Simulation summary

When cadmium fluoride (P4_2/mnm) is calculated with r2SCAN0, the static dielectric constant κ is 6.8. When CdF2 (Fm-3m) is measured, the static permittivity is 8.33 (300 K, at 0.1-10 MHz).